Calculated properties

With r2SCAN meta-GGA, we obtain for La$_9$B$_3$C$_6$I$_5$ (space group Pmmn, no. 59) an electronic density of states at the Fermi level N(E$_F$) of 0.43 per eV per atom.
Calculations on WMoCo$_2$P$_4$ (space group P$\bar{6}$m2, no. 187) with r2SCAN meta-GGA yield a L* value of 73, a color coordinate a* of 6, a CIELAB b* of -2 and a CIE 1976 a,b chroma of 7.
Calculations on Ca3Be6(B3O10)(BO3)2F (space group P63/m) with r2SCAN meta-GGA yield a ΔE(VB1–VB2) of 0.41 eV.
With r2SCAN meta-GGA, we obtain for Ca$_2$Au$_7$Al$_3$ (space group P2/m, no. 10) a spectral extent of optical hyperbolicity of 0.00 eV and a mean interband ε″ (800–2500 nm) of 43.
With r2SCAN meta-GGA, we obtain for RhPdZnGa (space group P4mm, no. 99) an interband contribution to ε$_2$ at 3 eV of 9.4 and an interband contribution to ε$_2$ at 5 eV of 5.4.
With r2SCAN meta-GGA, we obtain for recoil-free γ-ray resonance absorption by tin-119 in Y$_3$Rh$_2$Sn$_3$ (space group Cmcm, no. 63) a mean IS (vs. CaSnO$_3$ or SnO$_2$) of 1.72 mm/s.
Calculations on Rb2KMoF6 (space group Fm-3m) with r2SCAN+U yield a N$_v$ at 300 K of 3.2e+21 per cm³ and a ΔE to next VB (same spin) of 0.00 eV.
With HSE06 hybrid DFT, we obtain for CaAgPdF$_6$ (space group C2/c, no. 15) a largest unsigned sphere-projected magnetic moment among palladium sites of 0.62 μB and a largest unsigned sphere-projected magnetic moment among fluorine sites of 0.11 μB.
With r2SCAN+U, we obtain for NaPb$_2$NpBr$_8$ (space group P2/m, no. 10) a V/N of 36.0 Å³ per atom.
Calculations on MgAlH$_5$ (space group C222$_1$, no. 20) with r2SCAN with spin–orbit coupling yield a bandgap (r2SCAN, SOC included) of 3.92 eV.
With r2SCAN+rVV10 shifted to the HSE06 gap, we obtain for C15H10BF2N3O2 (space group P-1) a long-wavelength refractive index of 2.01, an ion-clamped dielectric constant of 4.04, a RI at 589 nm of 2.63, a long-wavelength refractive-index anisotropy of 0.660, a birefringence at 589 nm of 1.909 and a lowest photon energy with direct absorption coefficient α$_{dir}$ ≥ 1 μm⁻¹ of 2.15 eV.
Calculations on TiTaSi (space group P$\bar{6}$2m, no. 189) with r2SCAN meta-GGA yield a d$_{NN}$(Ti–Si) of 2.46 angstrom and a d$_{NN}$(Ta–Si) of 2.70 angstrom.